Computed values

Ni3Cu7 (C2/m), (010) biaxial strain, ε = +2% by r2SCAN meta-GGA -> longest Ni–neighbour distance in the first coordination sphere 2.570 angstrom, lattice strain Δd/d_0 of the (010) planes -2.872 %
CoNi2 (C2/m), -1% uniaxial strain along [010] by DFT (PBEsol) -> longest Ni–neighbour distance in the first coordination sphere 2.485 angstrom, average transverse strain 0.372 %
Rh4Ni3 (Cm), at 5 GPa by r2SCAN meta-GGA -> longest Ni–neighbour distance in the first coordination sphere 2.676 angstrom, relative volume change -1.997 %
Sc2MnNi3 (Cmmm), -0.8% uniaxial strain along [001] by DFT (PBEsol) -> longest Ni–neighbour distance in the first coordination sphere 3.220 angstrom, average transverse strain 0.343 %